Simulation summary

Within DFT (r2SCAN), a (1 1 0)-oriented Ag3PbZn4In(AsO4)6 surface [C2] (remark: may be polar) is found to have a surface energy per unit area of 0.66 J/m^2.
Within DFT (r2SCAN), a (01-11) slab of Th2Pa2O9 (thorium protactinium oxide) [P-3m1] is found to have a surface energy per unit area of 0.89 J/m^2.
The (021) surface of FeSb8(BF4)7F36 [Cm] was studied in r2SCAN+rVV10, where its surface energy per unit area equals 0.15 J/m^2.
a (1 1 1)-oriented Sr16Bi7PdPtSc7O48 surface [P1] was studied in DFT (r2SCAN) (remark: may be polar), where its surface energy per unit area equals 1.21 J/m^2.
A (11-20) slab of Hf-V compound HfV2 [P63/mmc] was studied in DFT (r2SCAN), where its surface energy per unit area equals 2.11 J/m^2.
A (4 1 0) slab of Zr2Co5AlB2 (zirconium cobalt aluminum boride) [P4/mbm] was studied in DFT (r2SCAN), where its surface energy per unit area equals 2.74 J/m^2.
Within DFT (r2SCAN), a (1 0 0)-oriented Sc5Th2Zr3C2N8 surface [Cm] is found to have a surface energy per unit area of 0.70 J/m^2.
A (0 1 0) slab of chrysoberyl (BeAl2O4) was studied in r2SCAN+U, where its surface energy per unit area equals 2.63 J/m^2.
A (1 0 1) slab of LaPd3Si (lanthanum palladium silicide) [Imma] was studied in DFT (r2SCAN), where its surface energy per unit area equals 1.21 J/m^2.
A (3 1 0) slab of Al3O3(PO4) [C2] was studied in DFT (r2SCAN), where its surface energy per unit area equals 0.97 J/m^2.
A (0 1 0) slab of Ti3AlN (titanium aluminum nitride) [Cmcm] was studied in DFT (r2SCAN), where its surface energy per unit area equals 2.38 J/m^2.
a (0 0 1)-oriented Si2(CN2)N2 surface [P42/m] was studied in DFT (r2SCAN) (remark: perhaps lowered by a distortion), where its surface energy per unit area equals 1.01 J/m^2.
Within DFT (r2SCAN), a (1 0 1)-oriented K2NiF4-type Sr2MoO4 surface is found to have a surface energy per unit area of 1.22 J/m^2.
Within DFT (r2SCAN), the (001) surface of MgV10Cu7 [Amm2] is found to have a surface energy per unit area of 1.23 J/m^2.
Within DFT (r2SCAN), a (0001) slab of Mg8Hg4Ti8O11 (magnesium mercury titanium oxide) [P-3m1] is found to have a surface energy per unit area of 0.24 J/m^2.
A (20-21) slab of Hf9W4Se (hafnium tungsten selenide) [P63/mmc] was studied in DFT (r2SCAN), where its surface energy per unit area equals 2.16 J/m^2.